First-principles data

MACE-MPA-0 (machine-learned potential) predicts that Ta2MoCo9 (space group R3m) has an energy of formation of -0.2 eV per atom. LDA gives BiPb2NbO6 (space group Amm2) (remark: doubtful: it includes the strain energy of another functional's geometry) an energy of formation of -1.9 eV per atom. PET-OMAD-S (machine-learned potential) gives Li$_{2}$PbNSb (space group P4/mmm) an energy of formation of 0.0 eV per atom. GGA-PBE predicts that Y$_{4}$PS$_{3}$ (space group Pm$\bar{3}$m) has an energy of formation of -2.0 eV per atom. GGA-PBEsol gives ScBN2 (space group C2/m) (remark: doubtful: it includes the strain energy of another functional's geometry) an energy of formation of -0.8 eV per atom. PET-OMAD-S (machine-learned potential) predicts that Hf$_{3}$VC$_{2}$N$_{2}$ (space group R3m) has an energy of formation of -1.3 eV per atom. PET-MAD-S 1.6 (machine-learned potential) predicts that Mg$_{4}$Te$_{3}$Se (space group P$\bar{4}$3m) has an energy of formation of -1.2 eV per atom. LDA predicts that In$_{7}$As$_{3}$Sb$_{4}$ (space group Cm) (remark: doubtful: it includes the strain energy of another functional's geometry) has an energy of formation of -0.1 eV per atom. GGA-PBE gives WIr$_{3}$O$_{8}$ (space group R$\bar{3}$) (remark: doubtful: it includes the strain energy of another functional's geometry) an energy of formation of -1.0 eV per atom. PET-OMat-S (machine-learned potential) predicts that NaAuCl$_{2}$ (space group P4/mmm) has an energy of formation of -1.0 eV per atom. vdW-DF-cx gives Mg$_{5}$Zn$_{2}$Se$_{7}$ (space group Immm) an energy of formation of -1.1 eV per atom. LDA gives Mg$_{4}$HfSiO$_{8}$ (space group F$\bar{4}$3m) (remark: doubtful: it includes the strain energy of another functional's geometry) an energy of formation of -3.2 eV per atom. PET-OMat-S (machine-learned potential) predicts that Al4P3As (space group Amm2) has an energy of formation of -0.6 eV per atom. GGA-PBE predicts that Mg$_{2}$Zn$_{2}$S$_{3}$Se (space group P3m1) has an energy of formation of -1.1 eV per atom. r2SCAN+D3(BJ)-ATM gives BaAl$_{2}$HfO$_{6}$ (space group R32) an energy of formation of -3.2 eV per atom. PW91 predicts that CrCoSeTe (space group P3m1) (remark: doubtful: it includes the strain energy of another functional's geometry) has an energy of formation of -0.1 eV per atom.